compound	system	theory	remark	infrared intensity I$_{⊥}$ (per cell, field perpendicular to the surface plane) [km/mol]
hydroxylated m-HfO$_{2}$(-111) surface (OH coverage: 2.3 nm⁻² terminal, 2.3 nm⁻² bridging)	band of the antisymmetric Hf-O stretch of O bonded to three Hf and Mo (one mode per cell) at the reacting site after the step O-MoO2Cl* + H2O → O-MoO2(OH)* + HCl (earlier: MoO2Cl2 binds at O-H and loses Cl as HCl), supercell cross-section 1.3 nm²	r2SCAN+rVV10	not checked against measurements; the product may have lower forms; less sure, as it couples to atoms that were held	23